Calculations on Ga$_{2}$GeSe (I-42d) (at 8 GPa) with PBEsol+D3(BJ) yield a volume of 20.7 Å³ per atom. With PBEsol, we obtain for Ti$_{3}$NbSi$_{8}$ (Cm) a density of states within about 0.4 eV of the Fermi level of 0.347 states/eV per atom, a shear modulus (Hill average) of 111.3 GPa, a Young's modulus (Hill average) of 267.3 GPa, a highest zone-centre vibration of the computed cell of 464.0 cm⁻¹, an energy of mixing from NbSi2 and TiSi2 in the Cmcm structure of -2.712 meV/atom and a Poisson's ratio (Hill average) of 0.201. Calculations on BaCaAsBr (R-3m) with PBEsol yield a static dielectric constant of 11.7. With WC, we obtain for CaPbSSe (R3m) a hole mass (harmonic mean over directions) of 0.294 m_e. Calculations on NbTiSiGe$_{3}$ (C2) with r²SCAN yield a mean distance from the Nb site to its 14 nearest neighbours of 2.929 Å. With HSE06, we obtain for ZrTe (P-6m2) (+1.5% uniaxial strain along [11-20], other dimensions held) a lowest optical phonon at the zone centre (negative if imaginary) of 202.8 cm⁻¹. Calculations on La$_{2}$GaGe (Fm-3m) with SevenNet-l3i5 (machine-learned potential) (remark: without LO-TO splitting) yield a highest zone-center phonon of 113 cm⁻¹. Calculations on Ag$_{2}$In (Fd-3m) with PET-OMat-S (machine-learned potential) yield a formation energy of -0.01 eV per atom.